| formula | space group | system | theory | remark | formation energy [eV] |
|---|---|---|---|---|---|
| CoNi2AgAl4 | P4/mmm | neutral Co vacancy, 32-atom cell, from the pure elements | BEEF-vdW | doubtful: it includes the strain energy of another functional's geometry | 0.66 |